DFT results

Task: estimate the HSE result for Bi2Zn3O6 (space group I-43m).
Answer: mean atomic volume 17.9 Å^3/atom

Q: What does r²SCAN give for trigonal Y2ZrN3 (space group P-3m1)?
A: The mean atomic volume is 13.6 Å^3/atom.

Q: What does r2SCAN's bands fitted to HSE06's (without spin-orbit coupling) give for rhombohedral Li3PbBi3Te7 (space group R3) (temperature: 600, bands: hse06, carriers: electrons, doping: 19)?
A: The HSE06 energy gap Eg of the underlying band structure is 1.42 eV.

Q: What does r²SCAN give for tetragonal ScZrNi4B4C2 (space group P4mm)?
A: The mean atomic volume is 10.1 Å^3/atom.